PBEsol ΔSCF on r2SCAN+rVV10 geometries predicts that a surface Ta atom (bonded to 5 N, and to Ge of the adsorbate; 0.6 Å below the adsorbate-free surface's top heavy atom) beside reacted GeCl4 (split into Cl2Ge (on Ta) and 2 × Cl (on Ta)) on TaN(100) (cubic, clean, distorted) (0.65 nm⁻² coverage) (remark: its lab check passed, but had no case like this; the thin slab distorts; the surface is metastable, as it has a lower form; the slab is probably too thin, so it may be 0.4 eV off; its calibration, in a metal, may not carry over; other products may be lower) has a core-level Ta 4f7/2 binding energy (from the Fermi level, calibrated to one measured line) of 23.30 eV.